First-principles data

According to hybrid DFT (HSE06), cubic V3P in Pm-3n has a calculated bandgap of 0.00 eV.